bare Rh(111), surface Rh atom (bonded to 9 Rh, and to O of the adsorbate; level with the adsorbate-free surface's top heavy atom; one of 2 alike) beside intact adsorbed CF3COOH, coverage 1.01 per nm²; r2SCAN+rVV10; minimum bond distance r_min(Rh–Rh) 2.65 Å; longest Rh–Rh bond length 2.76 Å; substrate–adsorbate bond distance d(Rh–O) 2.19 Å